Computed values

Formula, Symmetry, Case, Method, Remark, Result
wurtzite Zn0.67Mg0.33O with Ce on 4.17% of the cation sites and compensating vacancies on 4.17% of the cation sites, -, "stress-free, one quasi-random Zn28Mg16Ce2O48 cell, single domain", r2SCAN meta-GGA, not checked against measurements, elastic stiffness C11 171 GPa; elastic stiffness C12 103 GPa; elastic stiffness C13 89 GPa; elastic stiffness C33 141 GPa; elastic stiffness C44 42 GPa
the gas-phase dissociation WCl4(OH)⁺ → WCl3(OH)⁺ + Cl, -, -, ωB97M-V//ωB97X-D3(BJ), not checked against measurements, energy change on dissociation at 0 K 2.31 eV
otherwise H-passivated Si(001)-(2×1) surface, -, "band of the rock of SbH2 bonded to Ge (one mode per cell) at the reacting site after the step SbH3(g) → SbH2* + H* (at the two atoms of one dimer (bare Ge and bare Ge)), cell area 2.4 nm²", GGA-PBEsol, the product may have lower forms, harmonic wavenumber 492 1/cm
HCOO* → HCO* + O* on W(110), -, -, harmonic transition-state theory on optB88-vdW//rev-vdW-DF2, the same calculation in rev-vdW-DF2 missed its lab check on barriers; the saddle has no imaginary mode on a rigid slab; the saddle is mainly another motion than the bond's breaking, base-10 logarithm of the forward reaction rate constant in s⁻¹ at 200 °C 11.4; base-10 logarithm of the forward reaction rate constant in s⁻¹ at 300 °C 11.7; base-10 logarithm of the forward reaction rate constant in s⁻¹ at 400 °C 11.9; base-10 logarithm of the per-site reverse rate constant in s⁻¹ at 300 °C and unit coverages -3.5
a free-standing (-111) film of 5 cation layers cut from monoclinic (P21/c) HfO2, -, with 1 HCl taken up on each face per 44 Å² cell, r2SCAN+rVV10, not checked against measurements; sensitive to the arrangement of H; the k-mesh can miss a band edge, two-surface average ionization energy (IE) 7.25 eV; χ (mean of both faces) 2.75 eV; calculated bandgap energy (counting any surface states) 4.5 eV
gaseous Ir(EtCp)⁻, -, "quartet, anion of: (ethylcyclopentadienyl)iridium", ωB97M-V//ωB97X-D3(BJ), -, doublet-state electronic energy with respect to the quartet state 0.60 eV
baddeleyite (ZrO2), -, "Ca_Zr, total spin moment of 0 μB in the 0 charge state and 1 μB in the -1 charge state", HSE06 + one-dimensional multiphonon theory, "one charge is never the lowest (negative U); the carrier changes its orbital on the way; one vibration describes it poorly; from an extrapolated curve; such values missed their lab check badly, and real capture can be far faster", "direct NMP electron capture cross section, 300 K, charge state 0 5.7e-16 cm²; direct NMP electron capture cross section, 150 K, charge state 0 6.9e-16 cm²; direct NMP electron capture cross section, 450 K, charge state 0 5.4e-16 cm²; electron trapping coefficient at room temperature via direct multiphonon emission, trap charge state 0 prior to capture 3.8e-09 cm³/s; activation energy of the electron capture cross-section near 300 K, charge state 0 0.00 eV"
process CoFCl2(g) + e⁻ → CoCl2(g) + F⁺(g) + 2e⁻, -, -, B2GP-PLYP-D3(BJ)//ωB97X-D3(BJ), not checked against measurements, thermodynamic energy threshold E_thr at 0 K 19.99 eV
adsorbate-free TiN(100), -, "etch step *Ti + *NH2 + HBr(g) → *Ti-Br + NH3(g) (HBr turning NH2 into NH3; once the site has reacted with 2 HBr), 1.16 nm² surface cell", r2SCAN+rVV10, not checked against measurements; a barrierless path may exist, reaction barrier with respect to the path's starting point 0.49 eV; transition state energy with respect to the separated reactants -0.44 eV; reverse activation energy from the adsorbed products 1.98 eV; overall barrier including desorption (largest rise from any state to a later one) 1.07 eV
gas-phase ion-pair formation e⁻ + TiCpF → TiF⁺ + Cp⁻ + e⁻, -, -, B2GP-PLYP-D3(BJ)//ωB97X-D3(BJ), not checked against measurements, thermodynamic energy threshold E_thr at 0 K 9.58 eV
amorphous Ga2O3, -, "O atom (bonded to 3 Ga; 2.64 Å from the defect) at interstitial H (charge -1; as H on metal; nearest metals Ga at 1.5 Å, Ga at 3.0 Å, Ga at 3.1 Å, Ga at 3.1 Å and Ga at 3.2 Å)", r2SCAN meta-GGA, such values missed their lab check; a learned potential made the glass; usually not the lowest form at this charge, ¹⁷O quadrupole coupling C_Q (eQV_zz/h) 6.32 MHz; electric field gradient asymmetry parameter 0.29
zinc-blende BP, F-43m, "H_i, defects of charge +1 at 1 × 10²⁰ cm⁻³, no scattering by free electrons or holes", r2SCAN + T-matrix and Boltzmann transport, "this method missed its lab check on dopants that give free carriers; rough, as an atom is too loosely held to be harmonic; its structure depends on the supercell's size", mean phonon-defect scattering rate τ⁻¹ at a frequency of 1.5 THz 0.061 ns⁻¹; mean phonon-defect scattering rate τ⁻¹ at a frequency of 2 THz 0.22 ns⁻¹; mean phonon-defect scattering rate τ⁻¹ at a frequency of 3 THz 2.6 ns⁻¹; mean phonon-defect scattering rate τ⁻¹ at a frequency of 4 THz 16 ns⁻¹; mean phonon-defect scattering rate τ⁻¹ at a frequency of 6 THz 83 ns⁻¹; mean phonon-defect scattering rate τ⁻¹ at a frequency of 8 THz 56 ns⁻¹
amorphous InGaZnO4, -, "Zn atom (bonded to 4 O at 1.93 to 2.01 Å), undefected host, quenched structure no. 2", r2SCAN meta-GGA, such values missed their lab check; a learned potential made the glass, C_Q (e²qQ/h) of ⁶⁷Zn 22.0 MHz; electric field gradient asymmetry parameter 0.23
oxygen vacancy in amorphous Ga–Zn–O (Ga:Zn = 1:2), -, "electron chemical potential at the CBM, 28 sampled sites that can bind excess electrons", r2SCAN meta-GGA, a learned potential made the glass; not checked against measurements, fraction of sites for which q = +2 is the stable charge state 61 %; fraction of sites for which q = 0 is the stable charge state 39 %
diamond (C), -, "V_C-V_C associate, ground-state configuration in each charge state", DD-r2SCAN, the spin is unsure, "(0/-1) charge transition level above the VBM 2.47 eV; pressure dependence of the (0/-1) level above E_V, d(E_T − E_V)/dP -2 meV/GPa; pressure coefficient of the energy separation from the (0/-1) level up to the CBM 7 meV/GPa"
gas-phase ion-pair formation e⁻ + SnCl2(py) → SnCl2⁻ + pyridine⁺ + e⁻, -, py: pyridine, B2GP-PLYP-D3(BJ)//ωB97X-D3(BJ), not checked against measurements, thermodynamic energy threshold E_thr at 0 K 8.64 eV
amorphous oxide with a metal composition of In:Ga:Zn = 5:1:6, -, "O atom (bonded to 1 In and 2 Zn; 1.61 Å from the defect) at an O vacancy holding two H (charge +2; as one H on metal and a hydroxyl; the missing O was bonded to 2 In and 1 Ga; nearest metals Ga at 1.7 Å, In at 2.1 Å, Zn at 3.2 Å, In at 3.3 Å and Zn at 3.4 Å)", r2SCAN meta-GGA, "not checked against measurements; a learned potential made the glass; without the cell's charged background, about 0.2 eV higher per unit of positive charge; with the core hole its sign may differ", "O 1s binding energy shift without final-state effects, relative to the O average in the defect-free film 0.19 eV; initial-state O 1s core-level shift (CLS) from the same atom's binding energy in the pristine structure 0.33 eV"
gaseous H2Se, -, name: hydrogen selenide, PBE0-D3(BJ)//ωB97X-D3(BJ), -, first vertical ionization energy 9.75 eV
substitutional fluorine impurity (F_O) in amorphous In-Ga-Zn-O of composition In:Ga:Zn = 1:3:6, -, "site-averaged, Fermi level at the conduction band minimum (n-type limit), ½F2 and ½O2 references", HISS, "a learned potential made the glass; not checked against measurements; some of its traps are shallow in r2SCAN, and may ionise in a larger cell", ΔE_f (charge -1) 0.30 eV
a-InZnO (In:Zn = 1:3), -, "O atom (bonded to 2 In and 1 Zn; 3.23 Å from the defect) at interstitial H (charge -1; as H on metal; nearest metals Zn at 1.7 Å, In at 1.9 Å, Zn at 2.6 Å, Zn at 2.8 Å and Zn at 3.2 Å)", r2SCAN meta-GGA, such values missed their lab check; a learned potential made the glass; usually not the lowest form at this charge, ¹⁷O quadrupole coupling C_Q (eQV_zz/h) 3.30 MHz; electric field gradient asymmetry parameter 0.19
"Al2O3(0001) (α phase, clean surface)", -, "C atom (bonded to 3 H and Si; one of 3 alike) of intact adsorbed SiMe3Cl, areal coverage of 0.73 per square nanometer", r2SCAN+rVV10, "at best metastable, as a reacted form is lower", d_C-H 1.09 Å; d_C-Si 1.85 Å; perpendicular height above the outermost heavy atom of the adsorbate-free substrate 3.0 Å
InF3(01-12), -, "ligand transfer F* + AlCl(CH3)2 → CH3* + AlFCl(CH3), which hands CH3 to a top In atom (originally bonded to 6 F), 1.17 nm² cell", rev-vdW-DF2//r2SCAN+rVV10, r2SCAN+rVV10 missed its lab check on barriers, E_a from the adsorbed state 0.28 eV; transition state energy with respect to the separated reactants -1.67 eV; reverse activation energy from the adsorbed products 0.38 eV; overall barrier including desorption (largest rise from any state to a later one) 1.47 eV
gas-phase ion-pair formation e⁻ + MgH(OiPr) → MgH⁻ + OiPr⁺ (rearranged) + e⁻, -, -, B2GP-PLYP-D3(BJ)//ωB97X-D3(BJ), not checked against measurements, thermodynamic energy threshold E_thr at 0 K 9.14 eV
Au3Y, Pmmn, "r2SCAN-relaxed structure, a < c < b", LAK + Boltzmann transport with a constant mean free path, not checked against measurements, three-axis-averaged transverse orbital Δρ/ρ(0) at Bℓ = 100 T nm (ℓ the mean free path) 2.4 %; three-axis-averaged transverse orbital Δρ/ρ(0) at Bℓ = 1000 T nm (ℓ the mean free path) 65 %; three-axis-averaged longitudinal orbital magnetoresistance at Bλ = 100 T·nm 0.89 %; three-axis-averaged longitudinal orbital magnetoresistance at Bλ = 1000 T·nm 14 %